tetragonal Sr$_{2}$CaRuSe$_{6}$ (I4/m) / DFT (r2SCAN) / lowest ω$_{opt}$(Γ) (< 0 if imaginary) -84.04 1/cm
orthorhombic CsSnH (Ama2) / evGW@r²SCAN / calculated band gap 1.72 eV
orthorhombic Au$_{2}$Ni$_{3}$AgIn$_{2}$ (C222) / DFT (r2SCAN) / near-Fermi-level density of states (DOS, window half-width ≈ 0.2 eV) 0.541 states/eV per atom
cubic La$_{7}$In (Fm-3m) / DFT (PBEsol) / formation energy from the elements -0.15 eV/atom
rhombohedral Mg$_{2}$CdZnS$_{4}$ (R3m) / DFT (r2SCAN) / atomic volume 17.9 Å³/atom
trigonal WReSe$_{3}$Te (P3m1) / optB86b-vdW / formation energy from the elements -0.22 eV/atom
rhombohedral In$_{4}$Ga$_{3}$Sb$_{2}$As$_{5}$ (R3m) / DFT (r2SCAN) / mass density 5.491 g/cm^3 / mean nearest-neighbour (NN) spacing 2.552 Å / unit-cell parameter a 4.284 Å / c lattice constant 73.44 Å / mean Sb-site bond distance (CN = 4) 2.685 Å
monoclinic RbCdClBr$_{2}$ (P2$_{1}$/m), -0.75% (001) biaxial strain / DFT (PBEsol) / atomic volume 31.4 Å³/atom